Compound & System & Method & Remark & net Mo loading per cycle at T = 100 °C [atoms/nm²] \\
\hline
MoOCl$_{3}$/B$_{2}$H$_{6}$ thermal ALD process for Mo on Mo(110) & doses: 10 Pa for 2 s then 100 Pa for 10 s, with 5 s purges & a mean-field microkinetic model on RPBE//rev-vdW-DF2 (worse than guessing on published processes) & this model missed its lab check; self-limited growth, with solid MoB favoured & 0.46 \\